(12-30) trigonal In13P11S3 surface (#143) by r²SCAN+rVV10 → specific surface energy 0.71 J m-2
cubic V6AsP (#210) by r2SCAN → cell volume per atom 12.6 Å³/atom
orthorhombic Ta5N3 (#29) by r2SCAN → calculated Eg 0.00 eV
Rb12AlGe4NbS18 (Cm) by r²SCAN+rVV10 → formation energy per atom -1.21 eV/atom
trigonal Mo3B (#162) by r2SCAN → formation energy per atom 0.06 eV/atom
Co3ZnGa3 (Pnma) by r2SCAN → cell volume per atom 12.8 Å³/atom
MgB4O7 (Cmcm) by r²SCAN+rVV10 → bulk modulus 226 GPa
tetragonal BaMo2O6 (#123) by r2SCAN → calculated density 5.85 g cm⁻³, decomposition energy (negative if stable) 101 meV per atom, E_coh per atom 5.81 eV/atom, DOS(EF) 0.24 per eV per atom